First-principles data

Calculations on the complex formed by substitutional Pt and substitutional Sb in diamond cubic silicon (net spin 0 μB at charge +1 and 1 μB at charge 0) with DFT (r2SCAN) yield a mass-weighted displacement ΔQ between the charge states (+1/0) of 1.92 amu^½ Å and a largest displacement of an atom between the charge states (+1/0) of 0.11 Å.
Calculations on an O atom (of a hydroxyl; neighbours Zn at 2.02 Å (which has 4 O), In at 2.15 Å (6 O), In at 2.46 Å (6 O); H at 0.969 Å; 0.97 Å from the defect) at interstitial H (charge +1; as a hydroxyl; nearest metals Zn at 2.4 Å, In at 2.6 Å, In at 2.7 Å, In at 2.8 Å and In at 2.8 Å) in amorphous InGaZnO4 (cooled at 3 K/ps) with r2SCAN with a full core hole (remark: such values missed their lab check; a learned potential made the glass) yield a shift of the onset of the O K-edge absorption (relative to the same atom without the defect) of 1.94 eV and a shift of the centroid of the O K-edge absorption (relative to the same atom without the defect) of 1.19 eV.
With LAK on r2SCAN geometries, we obtain for an O atom (bonded to 2 In and 2 Zn; 2.85 Å from the defect) at interstitial H (charge -1; as H on metal; nearest metals In at 1.8 Å, Ga at 2.2 Å, Zn at 2.6 Å, Zn at 2.7 Å and Ga at 2.9 Å) in a-InGaZnO (In:Ga:Zn = 5:1:6) (remark: such values missed their lab check; a learned potential made the glass; usually not the lowest form at this charge) a quadrupole coupling C_Q of ¹⁷O of -2.73 MHz.
Calculations on the pre-reactive complex for gas-phase ligand exchange between Ru(CH3)F4 and Al(CH3)3 to form Ru(CH3)2F3 and Al(CH3)2F (quartet) with ωB97M-V//ωB97X-D3(BJ) (remark: not checked against measurements) yield an enthalpy at 298 K relative to the separated reactants of -119.9 kJ/mol.
With HISS, we obtain for Co replacing Ga in monoclinic gallium oxide (on the Ga site with 6 O neighbours at a mean 2.00 Å, net spin 2 μB at charge 0 and 3 μB at charge -1, in a metastable form at charge 0) (remark: a lower electronic state was found; such barriers missed their lab check, and real ones can be far lower) a classical capture barrier from the configuration-coordinate curves (electron capture at charge 0) of 0.43 eV and a Marcus capture barrier (electron capture at charge 0) of 0.46 eV.
With DFT (r2SCAN), we obtain for Mn replacing Si at the (101) twin boundary in C54-phase TiSi2 (one solute atom per 0.80 nm², with a the shortest axis and c the longest) (remark: not checked against measurements; the host has moments that may be an artifact) a Rice-Wang change in the work of separation per solute atom (negative if embrittling) (solute at its most stable site on either fracture surface) of -0.61 eV, a change in the work of separation per area (solute at its most stable site on either fracture surface) of -0.12 J/m² and a free-surface segregation energy from a substitutional site in bulk TiSi2 (negative if bound) (solute at its most stable site on either fracture surface) of -1.40 eV.
With DFT (PBEsol), we obtain for Mg diffusion along the Σ5 (310)[001] symmetric tilt grain boundary in fcc Cu (remark: the same calculation in r2SCAN missed its lab check) an activation energy including any defect formation (along [1-30]) of 1.77 eV.
With DFT (r2SCAN), we obtain for a Zn atom (neighbours O at 1.93, 1.99, 1.99 and 2.06 Å; nearest metal Zn at 2.92 Å; 2.44 Å from the defect) at interstitial H (charge +1; as a hydroxyl; nearest metals Zn at 2.4 Å, Zn at 2.6 Å, In at 2.7 Å, In at 2.9 Å and In at 2.9 Å) in amorphous In-Zn oxide (In:Zn = 2:1) (remark: not checked against measurements; a learned potential made the glass; without the cell's charged background, about 0.2 eV higher per unit of positive charge; with the core hole its sign may differ) an initial-state Zn 1s binding-energy shift (relative to its element's mean in the defect-free film) of 0.65 eV and an initial-state Zn 1s binding-energy shift (relative to the same atom without the defect) of 0.35 eV.
With ωB97M-V//ωB97X-D3(BJ), we obtain for the gas-phase reaction between AlF3 and SiHCl yielding the insertion product Al(SiHClF)F2 (remark: this method missed its lab check on activation energies) an activation enthalpy at 298 K (from separated reactants, singlet path) of -70.3 kJ/mol.
With hybrid DFT (HSE06), we obtain for the complex formed by Sr replacing Hf and Zr replacing Hf in monoclinic hafnium oxide (charge -1, spin 1/2, about C1 symmetry, nucleus: Zr with 7 O at 1.94 to 2.29 Å, part of the defect, 3.84 Å from the atom with the most spin) (remark: the isotropic part is numerically unsure by about 3 MHz; the isotropic part lacks core polarization) a principal ⁹¹Zr hyperfine value (smallest in size) of -0.09 MHz, a principal ⁹¹Zr hyperfine value (middle in size) of 0.16 MHz and a principal ⁹¹Zr hyperfine value (largest in size) of 0.21 MHz.
With r2SCAN-D4//ωB97X-D3(BJ), we obtain for the product complex of the vapor-phase ligand redistribution MoH(O)2Br + SiH4 → MoH2(O)2 + SiH3Br (singlet) (remark: not checked against measurements) an enthalpy at 298 K relative to the separated reactants of 38.6 kJ/mol.
Calculations on the band of the bend of OH bonded to Si (mixed with the Si-O stretch of OH bonded to Si; motion of the slab's own bonds; the higher in wavenumber of 2 such; 4 modes per cell) on α-cristobalite SiO2(101) with 4.9 single silanols per nm² (1.6 nm² cell) with DFT (PBEsol) (remark: not checked against measurements) yield an infrared intensity (per cell, field normal to the surface) of 46 km/mol.